Relaxed structures from a DFT study of Al on Zn's site at the threading edge (a-type) dislocation in ZnO (P63mc)

They can include metastable forms and reference structures, such as a clean host or a free molecule. Learned potentials proposed many of the starting structures, and made any amorphous part.

Carriers that the clean core traps (340 O and 340 Zn atoms, charge -2), relaxed in r2SCAN:
680
Lattice="27.3351 0 0 1.646 28.0585 -0.0001 0 0 10.4225" pbc="T T T"
Zn 19.767 11.293 0.003
Zn 22.875 11.29 0.002
Zn 21.316 14.105 0.006
Zn 6.097 14.915 -0.001
Zn 9.221 14.906 0.001
Zn 19.809 17 0.001
Zn 4.518 17.716 0
Zn 10.788 17.708 0.002
Zn 7.655 17.763 0.002
Zn 9.257 20.556 -0.001
Zn 21.322 19.696 0.161
O 3.348 8.883 1.95
O 9.12 9.22 1.94
O 6.185 9.267 1.93
O 4.567 12.002 1.946
O 22.803 17.022 1.946
O 18.566 20.186 1.947
O 24.06 20.164 1.942
O 19.639 0.175 1.979
O 23.02 0.2 1.978
O 16.26 0.253 1.978
O 26.453 0.331 1.976
O 12.835 0.437 1.978
O 2.572 0.514 1.977
O 9.405 0.629 1.982
O 6.005 0.656 1.982
O 17.963 2.923 1.976
O 21.329 2.893 1.976
O 24.711 2.945 1.974
O 14.579 3.034 1.975
O 0.802 3.081 1.974
O 11.149 3.238 1.98
O 4.258 3.29 1.979
O 7.704 3.453 1.994
O 19.668 5.64 1.973
O 22.997 5.644 1.973
O 16.337 5.713 1.972
O 26.348 5.724 1.97
O 2.41 5.893 1.968
O 12.973 5.862 1.972
O 9.532 6.143 1.983
O 5.878 6.204 1.983
O 21.325 8.442 1.969
O 18.146 8.494 1.968
O 24.509 8.494 1.967
O 15.012 8.639 1.965
O 27.648 8.648 1.961
O 11.969 8.85 1.956
O 19.77 11.306 1.966
O 22.871 11.303 1.965
O 16.703 11.456 1.964
O 25.942 11.453 1.961
O 1.616 11.701 1.956
O 13.691 11.684 1.96
O 10.74 11.967 1.95
O 7.667 12.12 1.952
O 21.315 14.128 1.959
O 24.357 14.247 1.956
O 18.279 14.263 1.959
O 15.285 14.521 1.96
O 27.35 14.522 1.956
O 3.008 14.778 1.956
O 12.293 14.758 1.959
O 6.094 14.923 1.96
O 9.226 14.915 1.962
O 19.829 17.048 1.951
O 25.756 17.338 1.95
O 16.872 17.353 1.955
O 1.43 17.574 1.958
O 13.863 17.568 1.962
O 4.516 17.718 1.963
O 10.791 17.712 1.965
O 7.656 17.764 1.966
O 21.329 19.996 2
O 15.554 20.364 1.956
O 27.062 20.353 1.952
O 2.854 20.478 1.96
O 6.047 20.546 1.966
O 9.256 20.548 1.967
O 12.438 20.483 1.963
O 21.28 22.736 1.995
O 17.784 22.921 1.978
O 24.785 22.885 1.977
O 14.357 23.129 1.972
O 28.24 23.091 1.97
O 4.295 23.227 1.971
O 10.994 23.247 1.972
O 7.649 23.279 1.972
O 19.597 25.527 1.984
O 22.972 25.506 1.983
O 26.411 25.644 1.977
O 16.165 25.708 1.978
O 2.531 25.827 1.974
O 12.737 25.9 1.977
O 5.953 25.961 1.976
O 9.344 25.987 1.977
Zn 23.058 21.829 2.54
Zn 19.493 21.881 2.546
Zn 16.245 2.135 2.593
Zn 19.638 2.054 2.595
Zn 23.031 2.08 2.594
Zn 26.455 2.212 2.592
Zn 12.819 2.324 2.592
Zn 2.576 2.4 2.592
Zn 9.382 2.525 2.593
Zn 6.015 2.551 2.593
Zn 17.985 4.793 2.597
Zn 21.333 4.763 2.598
Zn 24.691 4.817 2.596
Zn 14.622 4.907 2.593
Zn 0.748 4.954 2.592
Zn 11.201 5.112 2.594
Zn 4.199 5.163 2.595
Zn 7.699 5.358 2.598
Zn 19.72 7.502 2.605
Zn 22.933 7.505 2.604
Zn 16.533 7.567 2.603
Zn 26.127 7.578 2.601
Zn 1.918 7.708 2.595
Zn 13.413 7.687 2.598
Zn 4.923 7.903 2.591
Zn 10.393 7.866 2.595
Zn 18.187 10.346 2.608
Zn 21.32 10.295 2.609
Zn 24.456 10.347 2.606
Zn 15.114 10.492 2.602
Zn 27.536 10.499 2.599
Zn 3.208 10.729 2.589
Zn 12.106 10.7 2.592
Zn 9.16 11.049 2.606
Zn 6.148 11.089 2.603
Zn 22.877 13.147 2.606
Zn 19.753 13.15 2.607
Zn 16.69 13.307 2.6
Zn 25.951 13.302 2.598
Zn 13.698 13.54 2.595
Zn 1.608 13.555 2.592
Zn 4.597 13.84 2.602
Zn 10.707 13.808 2.603
Zn 7.657 13.954 2.61
Zn 21.308 15.958 2.605
Zn 18.242 16.106 2.596
Zn 24.392 16.087 2.594
Zn 15.286 16.379 2.595
Zn 27.349 16.379 2.592
Zn 3.021 16.629 2.6
Zn 12.278 16.61 2.602
Zn 6.099 16.772 2.607
Zn 9.208 16.764 2.608
Zn 22.773 18.843 2.596
Zn 19.863 18.875 2.602
Zn 16.994 19.212 2.59
Zn 25.631 19.194 2.587
Zn 1.327 19.433 2.593
Zn 13.96 19.427 2.595
Zn 4.467 19.578 2.598
Zn 7.651 19.624 2.601
Zn 10.83 19.571 2.6
Zn 16.027 22.189 2.568
Zn 26.553 22.17 2.563
Zn 2.627 22.337 2.581
Zn 12.651 22.342 2.585
Zn 5.983 22.414 2.59
Zn 9.315 22.416 2.592
Zn 21.28 24.621 2.588
Zn 17.839 24.795 2.584
Zn 24.721 24.755 2.584
Zn 14.407 25.005 2.587
Zn 28.18 24.964 2.586
Zn 4.272 25.103 2.589
Zn 11.021 25.122 2.592
Zn 7.654 25.155 2.593
Zn 19.578 27.416 2.591
Zn 22.978 27.392 2.592
Zn 26.411 27.527 2.591
Zn 16.151 27.594 2.59
Zn 2.532 27.71 2.59
Zn 5.966 27.846 2.592
Zn 12.723 27.787 2.591
Zn 9.345 27.87 2.595
Zn 7.637 8.357 2.764
O 4.905 7.904 4.546
O 19.845 18.827 4.544
O 22.783 18.801 4.538
O 19.639 2.071 4.583
O 23.031 2.101 4.582
O 16.246 2.154 4.583
O 26.454 2.238 4.58
O 12.82 2.343 4.583
O 2.574 2.422 4.582
O 9.386 2.528 4.589
O 6.01 2.554 4.588
O 17.988 4.809 4.578
O 21.333 4.78 4.578
O 24.688 4.836 4.577
O 14.626 4.923 4.578
O 0.744 4.974 4.575
O 11.201 5.129 4.583
O 4.202 5.183 4.583
O 7.705 5.322 4.6
O 19.721 7.509 4.573
O 22.93 7.514 4.572
O 16.537 7.572 4.569
O 26.122 7.585 4.566
O 1.91 7.712 4.557
O 13.417 7.689 4.562
O 10.4 7.866 4.554
O 7.625 8.06 4.605
O 18.184 10.343 4.571
O 21.32 10.295 4.572
O 24.459 10.345 4.569
O 15.109 10.484 4.568
O 27.541 10.493 4.564
O 3.213 10.731 4.555
O 12.098 10.698 4.561
O 6.166 11.047 4.55
O 9.138 10.999 4.556
O 19.748 13.141 4.568
O 22.881 13.138 4.567
O 16.677 13.292 4.565
O 25.963 13.289 4.562
O 1.62 13.546 4.561
O 13.686 13.53 4.565
O 4.613 13.821 4.561
O 10.69 13.786 4.564
O 7.657 13.931 4.564
O 21.309 15.939 4.559
O 18.229 16.081 4.556
O 24.404 16.066 4.552
O 15.281 16.367 4.565
O 27.354 16.368 4.562
O 3.029 16.614 4.567
O 12.269 16.594 4.57
O 9.203 16.749 4.571
O 6.102 16.759 4.57
O 17.001 19.2 4.561
O 25.621 19.186 4.556
O 1.326 19.419 4.567
O 13.96 19.412 4.57
O 4.467 19.569 4.572
O 7.651 19.617 4.574
O 10.829 19.56 4.574
O 19.453 21.904 4.589
O 23.109 21.868 4.589
O 16.01 22.189 4.577
O 26.574 22.175 4.574
O 2.634 22.339 4.575
O 12.645 22.341 4.578
O 5.984 22.417 4.578
O 9.314 22.417 4.579
O 21.28 24.604 4.6
O 17.835 24.812 4.586
O 24.727 24.778 4.586
O 14.404 25.018 4.581
O 28.183 24.985 4.58
O 4.272 25.118 4.579
O 11.02 25.133 4.581
O 7.654 25.166 4.581
O 19.579 27.426 4.588
O 22.978 27.405 4.588
O 16.15 27.614 4.584
O 26.413 27.552 4.583
O 2.533 27.734 4.581
O 12.724 27.801 4.583
O 5.964 27.861 4.582
O 9.344 27.882 4.584
Zn 5.931 6.248 5.144
Zn 19.637 0.188 5.201
Zn 23.018 0.215 5.198
Zn 16.26 0.267 5.197
Zn 26.453 0.356 5.196
Zn 2.574 0.539 5.196
Zn 12.833 0.457 5.195
Zn 9.405 0.639 5.196
Zn 6.005 0.668 5.197
Zn 17.961 2.933 5.198
Zn 21.328 2.905 5.199
Zn 14.576 3.048 5.193
Zn 24.712 2.96 5.195
Zn 0.805 3.102 5.191
Zn 4.264 3.313 5.189
Zn 11.145 3.255 5.19
Zn 7.703 3.436 5.193
Zn 19.666 5.642 5.198
Zn 22.999 5.647 5.196
Zn 16.33 5.712 5.191
Zn 26.356 5.727 5.187
Zn 2.432 5.897 5.167
Zn 12.956 5.862 5.175
Zn 9.494 6.162 5.153
Zn 21.325 8.434 5.207
Zn 18.144 8.483 5.206
Zn 24.51 8.485 5.204
Zn 15.012 8.624 5.201
Zn 27.646 8.634 5.198
Zn 11.975 8.839 5.196
Zn 3.337 8.876 5.192
Zn 6.19 9.227 5.2
Zn 9.098 9.171 5.208
Zn 19.767 11.293 5.214
Zn 22.875 11.289 5.214
Zn 16.694 11.441 5.208
Zn 25.951 11.438 5.206
Zn 1.62 11.69 5.198
Zn 13.685 11.672 5.201
Zn 10.726 11.942 5.201
Zn 4.577 11.981 5.199
Zn 7.666 12.101 5.21
Zn 21.316 14.105 5.217
Zn 18.262 14.241 5.209
Zn 24.373 14.227 5.208
Zn 15.273 14.511 5.201
Zn 27.362 14.514 5.198
Zn 12.279 14.743 5.205
Zn 3.02 14.766 5.203
Zn 6.097 14.915 5.211
Zn 9.221 14.906 5.212
Zn 19.81 16.999 5.213
Zn 22.822 16.978 5.21
Zn 25.762 17.339 5.195
Zn 16.866 17.351 5.198
Zn 1.435 17.567 5.205
Zn 13.858 17.559 5.207
Zn 4.518 17.716 5.211
Zn 10.788 17.708 5.213
Zn 7.655 17.763 5.213
Zn 18.576 20.186 5.2
Zn 24.044 20.165 5.198
Zn 15.559 20.365 5.203
Zn 27.055 20.358 5.201
Zn 2.849 20.485 5.206
Zn 12.442 20.487 5.208
Zn 6.045 20.555 5.209
Zn 9.257 20.556 5.21
Zn 21.283 22.7 5.204
Zn 17.783 22.938 5.2
Zn 24.787 22.904 5.2
Zn 14.361 23.145 5.199
Zn 28.237 23.113 5.198
Zn 4.292 23.246 5.201
Zn 7.649 23.296 5.203
Zn 10.997 23.263 5.202
Zn 19.6 25.53 5.199
Zn 22.967 25.509 5.2
Zn 16.165 25.727 5.197
Zn 26.41 25.667 5.198
Zn 2.53 25.853 5.198
Zn 12.739 25.918 5.198
Zn 5.953 25.982 5.199
Zn 9.345 26.004 5.2
Zn 21.323 19.696 5.372
O 6.185 9.267 7.142
O 19.639 0.175 7.191
O 23.02 0.2 7.189
O 16.26 0.253 7.189
O 26.453 0.331 7.187
O 12.835 0.437 7.189
O 2.572 0.514 7.188
O 9.405 0.629 7.193
O 6.005 0.656 7.193
O 17.963 2.923 7.187
O 21.329 2.893 7.187
O 24.711 2.945 7.185
O 14.579 3.034 7.187
O 0.802 3.081 7.185
O 11.149 3.238 7.191
O 4.258 3.29 7.191
O 7.704 3.453 7.205
O 19.668 5.64 7.184
O 22.997 5.644 7.184
O 16.337 5.713 7.183
O 26.348 5.724 7.181
O 2.41 5.893 7.179
O 12.973 5.862 7.183
O 9.532 6.143 7.194
O 5.878 6.204 7.194
O 21.325 8.442 7.18
O 18.146 8.494 7.18
O 24.509 8.494 7.178
O 15.012 8.639 7.176
O 27.648 8.648 7.173
O 3.348 8.883 7.161
O 11.969 8.85 7.167
O 9.12 9.22 7.151
O 19.77 11.306 7.178
O 22.871 11.303 7.177
O 16.703 11.456 7.176
O 25.942 11.453 7.173
O 1.616 11.701 7.167
O 13.691 11.684 7.171
O 4.567 12.002 7.157
O 10.74 11.967 7.161
O 7.667 12.12 7.163
O 21.315 14.128 7.171
O 24.357 14.247 7.167
O 18.279 14.263 7.17
O 15.285 14.521 7.171
O 27.35 14.522 7.167
O 3.008 14.778 7.167
O 12.293 14.758 7.17
O 6.094 14.923 7.172
O 9.226 14.915 7.173
O 19.829 17.048 7.162
O 22.803 17.022 7.158
O 25.756 17.338 7.162
O 16.872 17.353 7.166
O 1.43 17.574 7.17
O 13.863 17.568 7.173
O 4.516 17.718 7.175
O 10.791 17.712 7.176
O 7.656 17.764 7.177
O 21.329 19.996 7.212
O 18.566 20.186 7.158
O 24.06 20.164 7.153
O 15.554 20.364 7.167
O 27.062 20.353 7.163
O 2.854 20.478 7.172
O 6.047 20.546 7.177
O 9.255 20.548 7.178
O 12.438 20.483 7.174
O 21.28 22.736 7.207
O 17.784 22.921 7.19
O 24.785 22.885 7.189
O 14.357 23.129 7.183
O 28.24 23.091 7.181
O 4.295 23.227 7.182
O 10.994 23.247 7.184
O 7.649 23.279 7.184
O 19.597 25.527 7.195
O 22.972 25.506 7.195
O 26.411 25.644 7.188
O 16.165 25.708 7.189
O 2.531 25.827 7.186
O 12.737 25.9 7.188
O 5.953 25.961 7.187
O 9.344 25.987 7.188
Zn 16.245 2.135 7.804
Zn 19.638 2.054 7.806
Zn 23.031 2.08 7.805
Zn 26.455 2.212 7.803
Zn 12.819 2.324 7.803
Zn 2.576 2.4 7.803
Zn 9.382 2.525 7.804
Zn 6.015 2.551 7.805
Zn 17.985 4.793 7.808
Zn 21.333 4.763 7.809
Zn 24.691 4.817 7.807
Zn 14.622 4.907 7.805
Zn 0.748 4.954 7.803
Zn 11.201 5.112 7.806
Zn 4.199 5.163 7.806
Zn 7.699 5.358 7.809
Zn 19.72 7.502 7.816
Zn 22.933 7.505 7.815
Zn 16.533 7.567 7.814
Zn 26.127 7.578 7.812
Zn 1.918 7.708 7.806
Zn 13.413 7.687 7.809
Zn 4.923 7.903 7.802
Zn 10.393 7.866 7.806
Zn 18.187 10.346 7.819
Zn 21.32 10.295 7.82
Zn 24.456 10.347 7.817
Zn 15.114 10.492 7.813
Zn 27.536 10.499 7.811
Zn 3.208 10.729 7.8
Zn 12.106 10.7 7.803
Zn 9.16 11.049 7.817
Zn 6.148 11.089 7.814
Zn 22.877 13.147 7.817
Zn 19.753 13.15 7.818
Zn 16.69 13.307 7.811
Zn 25.95 13.302 7.809
Zn 13.698 13.54 7.806
Zn 1.608 13.555 7.803
Zn 4.597 13.84 7.813
Zn 10.707 13.808 7.814
Zn 7.657 13.954 7.822
Zn 21.308 15.958 7.816
Zn 18.242 16.106 7.807
Zn 24.392 16.087 7.805
Zn 15.286 16.379 7.807
Zn 27.349 16.379 7.804
Zn 3.021 16.629 7.812
Zn 12.278 16.61 7.813
Zn 6.099 16.772 7.818
Zn 9.208 16.764 7.819
Zn 22.773 18.843 7.808
Zn 19.863 18.875 7.813
Zn 16.993 19.212 7.801
Zn 25.631 19.194 7.798
Zn 1.327 19.433 7.804
Zn 13.96 19.427 7.806
Zn 4.467 19.578 7.809
Zn 7.651 19.624 7.812
Zn 10.83 19.571 7.811
Zn 23.058 21.829 7.752
Zn 19.494 21.881 7.757
Zn 16.027 22.189 7.779
Zn 26.553 22.17 7.774
Zn 2.627 22.337 7.792
Zn 12.651 22.342 7.796
Zn 5.983 22.414 7.802
Zn 9.315 22.416 7.803
Zn 21.28 24.621 7.799
Zn 17.839 24.795 7.796
Zn 24.721 24.755 7.795
Zn 14.407 25.005 7.799
Zn 28.18 24.964 7.798
Zn 4.272 25.103 7.801
Zn 11.021 25.122 7.804
Zn 7.654 25.155 7.804
Zn 19.578 27.416 7.802
Zn 22.978 27.392 7.803
Zn 26.411 27.527 7.802
Zn 16.151 27.594 7.801
Zn 2.532 27.71 7.801
Zn 5.966 27.846 7.803
Zn 12.723 27.787 7.802
Zn 9.345 27.87 7.806
Zn 7.637 8.357 7.975
O 22.783 18.801 9.75
O 19.639 2.071 9.795
O 23.031 2.101 9.793
O 16.246 2.154 9.794
O 26.454 2.238 9.791
O 12.82 2.343 9.795
O 2.575 2.422 9.793
O 9.386 2.528 9.8
O 6.01 2.554 9.799
O 17.988 4.809 9.79
O 21.333 4.78 9.79
O 24.688 4.836 9.788
O 14.626 4.923 9.789
O 0.744 4.974 9.786
O 11.201 5.129 9.795
O 4.202 5.183 9.794
O 7.705 5.322 9.812
O 19.721 7.509 9.784
O 22.93 7.514 9.783
O 16.537 7.572 9.78
O 26.122 7.585 9.777
O 1.91 7.712 9.768
O 13.417 7.689 9.773
O 4.905 7.904 9.757
O 10.4 7.866 9.765
O 7.625 8.06 9.816
O 18.184 10.343 9.783
O 21.32 10.295 9.784
O 24.459 10.345 9.781
O 15.109 10.484 9.779
O 27.541 10.493 9.775
O 3.213 10.731 9.767
O 12.098 10.698 9.772
O 6.166 11.047 9.761
O 9.138 10.999 9.767
O 19.748 13.141 9.779
O 22.881 13.138 9.778
O 16.677 13.292 9.776
O 25.962 13.289 9.773
O 1.62 13.546 9.773
O 13.686 13.53 9.777
O 4.613 13.821 9.772
O 10.69 13.786 9.775
O 7.657 13.931 9.776
O 21.308 15.939 9.77
O 18.229 16.081 9.767
O 24.404 16.066 9.764
O 15.281 16.367 9.777
O 27.354 16.368 9.773
O 3.029 16.614 9.778
O 12.269 16.594 9.781
O 9.203 16.75 9.783
O 6.102 16.759 9.781
O 19.845 18.827 9.756
O 17.001 19.2 9.772
O 25.621 19.187 9.768
O 1.326 19.419 9.778
O 13.96 19.412 9.781
O 4.467 19.569 9.783
O 7.651 19.617 9.786
O 10.829 19.56 9.785
O 19.453 21.904 9.8
O 23.109 21.868 9.8
O 16.01 22.189 9.788
O 26.574 22.175 9.786
O 2.634 22.339 9.787
O 12.645 22.341 9.789
O 5.984 22.417 9.789
O 9.314 22.417 9.79
O 21.28 24.604 9.811
O 17.835 24.812 9.797
O 24.727 24.778 9.797
O 14.404 25.018 9.792
O 28.183 24.985 9.791
O 4.272 25.118 9.791
O 11.02 25.133 9.792
O 7.654 25.166 9.792
O 19.579 27.426 9.8
O 22.978 27.405 9.8
O 16.15 27.614 9.795
O 26.413 27.552 9.794
O 2.533 27.735 9.792
O 12.724 27.801 9.795
O 5.964 27.861 9.794
O 9.344 27.882 9.796
Zn 19.637 0.188 10.412
Zn 23.018 0.215 10.409
Zn 16.26 0.267 10.408
Zn 26.453 0.356 10.407
Zn 2.574 0.539 10.407
Zn 12.833 0.457 10.407
Zn 9.405 0.639 10.408
Zn 6.005 0.668 10.408
Zn 17.961 2.933 10.41
Zn 21.328 2.905 10.411
Zn 14.576 3.048 10.405
Zn 24.712 2.96 10.407
Zn 0.805 3.102 10.403
Zn 4.264 3.313 10.4
Zn 11.145 3.255 10.401
Zn 7.703 3.436 10.404
Zn 19.666 5.642 10.409
Zn 22.999 5.647 10.408
Zn 16.33 5.712 10.402
Zn 26.356 5.727 10.398
Zn 2.432 5.897 10.379
Zn 12.956 5.862 10.386
Zn 5.931 6.248 10.355
Zn 9.494 6.162 10.365
Zn 21.325 8.434 10.418
Zn 18.144 8.483 10.417
Zn 24.51 8.485 10.415
Zn 15.012 8.624 10.412
Zn 27.646 8.634 10.41
Zn 11.975 8.839 10.408
Zn 3.337 8.876 10.403
Zn 6.19 9.227 10.411
Zn 9.098 9.171 10.419
Zn 16.694 11.441 10.42
Zn 25.951 11.438 10.418
Zn 1.62 11.69 10.409
Zn 13.685 11.672 10.412
Zn 10.726 11.942 10.412
Zn 4.577 11.981 10.41
Zn 7.666 12.101 10.421
Zn 18.262 14.241 10.421
Zn 24.373 14.227 10.419
Zn 15.273 14.511 10.412
Zn 27.362 14.514 10.409
Zn 12.279 14.743 10.416
Zn 3.02 14.766 10.414
Zn 22.822 16.978 10.421
Zn 25.762 17.339 10.406
Zn 16.866 17.351 10.409
Zn 1.435 17.567 10.416
Zn 13.858 17.559 10.419
Zn 18.576 20.185 10.411
Zn 24.044 20.165 10.409
Zn 15.559 20.365 10.415
Zn 27.055 20.358 10.412
Zn 2.849 20.485 10.417
Zn 12.442 20.487 10.419
Zn 6.045 20.555 10.42
Zn 21.283 22.7 10.415
Zn 17.783 22.938 10.412
Zn 24.787 22.904 10.412
Zn 14.361 23.145 10.41
Zn 28.237 23.113 10.409
Zn 4.292 23.246 10.412
Zn 7.649 23.296 10.414
Zn 10.997 23.263 10.413
Zn 19.6 25.53 10.411
Zn 22.967 25.509 10.411
Zn 16.165 25.727 10.409
Zn 26.41 25.667 10.41
Zn 2.53 25.853 10.409
Zn 12.739 25.918 10.409
Zn 5.953 25.982 10.41
Zn 9.345 26.004 10.411
